When a 2D form of tetragonal LiCuBr2 in P-4m2 (N = 4 layers) is calculated with PBE+D3(BJ)+SOC, the ionization energy is 5.41 eV.
We ran DFT-PBEsol on the (110) face of chalcopyrite CdGeAs2 in I-42d (8.4 Å thick) and found that its ionization energy is 4.98 eV.
We ran HSE06@PBE on a 2D form of rhombohedral WSSe in R3m (N = 3 layers) (remark: doubtful) and found that its ionization energy is 5.79 eV.
When the (001) face of monoclinic GeSi2 in C2/m (22.5 Å thick hydrogen-passivated film) is calculated with HSE06@PBE, the ionization energy is 4.68 eV.
We ran DFT-r2SCAN on a 2D form of ordered Sn0.5Ge0.5BiSbSe4 (remark: doubtful) and found that its ionization energy is 5.64 eV.
We ran RPBE on the (11-20) face of trigonal AlB2P3 in P3m1 (6.8 Å thick) and found that its ionization energy is 5.18 eV.
We ran PBE+D3(BJ) on a 2D form of epsilon-InSe in P-6m2 (N = 3 layers) and found that its ionization energy is 5.48 eV.
When the (11-20) face of trigonal AuInTe2 in P3m1 (4.5 Å thick) is calculated with DFT-PBEsol, the ionization energy is 5.32 eV.
We ran DFT (LDA) on the (001) surface of Mg2ZnO3 in Immm (4.5 Å film) and found that its ionization energy is 4.02 eV.
When Te_I in a sheet of NbS2I2 (with 25% tellurium) is calculated with DFT-r2SCAN, the ionization energy is 5.63 eV.
We ran optB86b-vdW on a sheet of InGaSSe in R3m (2 layers) (remark: doubtful) and found that its ionization energy is 5.46 eV.
We ran DFT-PBE on the (110) face of zincblende InP (12.5 Å thick) and found that its ionization energy is 5.21 eV. As measured, it has an ionisation energy of 5.69 eV ((110) face, photothreshold).